[r2SCAN] In4Ga5Bi (Pmmn): avg. Bader charge (In) = 0.19 e, avg. Bader charge (Ga) = -0.10 e, avg. Bader charge (Bi) = -0.27 e
[r2SCAN] PdAuTeO6 (C2/c): avg. Bader charge (Pd) = 1.50 e, avg. Bader charge (Au) = 1.16 e, avg. Bader charge (Te) = 3.30 e, avg. Bader charge (O) = -0.99 e
[r2SCAN+U] Rb2NiF4 (I4/mmm): avg. Bader charge (Rb) = 0.90 e, avg. Bader charge (Ni) = 1.48 e, avg. Bader charge (F) = -0.82 e
[r2SCAN+rVV10] monoclinic GeAs (C2/m): avg. Bader charge (Ge) = 0.31 e, avg. Bader charge (As) = -0.31 e
[r2SCAN] CaCu9Ag2 (R-3m): avg. Bader charge (Ca) = 1.39 e, avg. Bader charge (Cu) = -0.14 e, avg. Bader charge (Ag) = -0.05 e
[r2SCAN] ZrPtZn11 (C2/m): avg. Bader charge (Zr) = 1.49 e, avg. Bader charge (Pt) = -1.30 e, avg. Bader charge (Zn) = -0.02 e
[r2SCAN] Eu2Ti2O7 (Fd-3m): avg. Bader charge (Eu) = 2.08 e, avg. Bader charge (Ti) = 2.38 e, avg. Bader charge (O) = -1.27 e
[r2SCAN] BaPdAgSn2 (I-4m2): avg. Bader charge (Ba) = 1.30 e, avg. Bader charge (Pd) = -0.71 e, avg. Bader charge (Ag) = -0.42 e, avg. Bader charge (Sn) = -0.09 e
[r2SCAN+rVV10] BaAgBi3 (Pmn21): avg. Bader charge (Ba) = 1.28 e, avg. Bader charge (Ag) = -0.28 e, avg. Bader charge (Bi) = -0.33 e
[r2SCAN] LaNi3AuGa (P2/m): avg. Bader charge (La) = 1.54 e, avg. Bader charge (Ni) = -0.27 e, avg. Bader charge (Au) = -0.91 e, avg. Bader charge (Ga) = 0.17 e
[r2SCAN] NbCuGeSi (P4/nmm): avg. Bader charge (Nb) = 1.00 e, avg. Bader charge (Cu) = -0.09 e, avg. Bader charge (Ge) = -0.54 e, avg. Bader charge (Si) = -0.36 e
[r2SCAN+U] LiCaTiF6 (Cc): avg. Bader charge (Li) = 0.92 e, avg. Bader charge (Ca) = 1.71 e, avg. Bader charge (Ti) = 2.20 e, avg. Bader charge (F) = -0.81 e
[r2SCAN] Sr2Au4SnGe3 (P-4m2): avg. Bader charge (Sr) = 1.45 e, avg. Bader charge (Au) = -0.87 e, avg. Bader charge (Sn) = 0.38 e, avg. Bader charge (Ge) = 0.07 e
[r2SCAN] Ta6RuRh5 (Immm): avg. Bader charge (Ta) = 1.10 e, avg. Bader charge (Ru) = -1.06 e, avg. Bader charge (Rh) = -1.10 e
[r2SCAN] Cs2CaH4 (I4/mmm): avg. Bader charge (Cs) = 0.77 e, avg. Bader charge (Ca) = 1.51 e, avg. Bader charge (H) = -0.76 e
[r2SCAN+rVV10] C12H20N6O8S2Zn (C2/m): avg. Bader charge (Zn) = 1.44 e, avg. Bader charge (C) = 0.40 e, avg. Bader charge (O) = -0.95 e, avg. Bader charge (N) = -0.94 e, avg. Bader charge (H) = 0.33 e, avg. Bader charge (S) = 0.17 e
[r2SCAN] Ti2FeGe2 (C2/m): avg. Bader charge (Ti) = 1.30 e, avg. Bader charge (Fe) = -0.30 e, avg. Bader charge (Ge) = -1.15 e
[r2SCAN] Ag5CuS3 (C2/m): avg. Bader charge (Ag) = 0.35 e, avg. Bader charge (Cu) = 0.50 e, avg. Bader charge (S) = -0.76 e
[r2SCAN] LaRh2As (Cmcm): avg. Bader charge (La) = 1.56 e, avg. Bader charge (Rh) = -0.63 e, avg. Bader charge (As) = -0.29 e
[r2SCAN+rVV10] C13H9ClO2 (P-1): avg. Bader charge (C) = 0.15 e, avg. Bader charge (H) = 0.08 e, avg. Bader charge (O) = -1.21 e, avg. Bader charge (Cl) = -0.26 e
[r2SCAN] Ag2Zn7 (Cmcm): avg. Bader charge (Ag) = -0.34 e, avg. Bader charge (Zn) = 0.10 e
[r2SCAN] CaAu4Ga2Sn (R-3m): avg. Bader charge (Ca) = 1.47 e, avg. Bader charge (Au) = -0.82 e, avg. Bader charge (Ga) = 0.56 e, avg. Bader charge (Sn) = 0.68 e
[r2SCAN+U] Sr2La2MgMnO8 (P4/mmm): avg. Bader charge (Sr) = 1.58 e, avg. Bader charge (La) = 2.10 e, avg. Bader charge (Mg) = 1.73 e, avg. Bader charge (Mn) = 1.98 e, avg. Bader charge (O) = -1.38 e
[r2SCAN+U] K4YNp3O12 (C2/m): avg. Bader charge (K) = 0.86 e, avg. Bader charge (Y) = 2.27 e, avg. Bader charge (Np) = 2.79 e, avg. Bader charge (O) = -1.17 e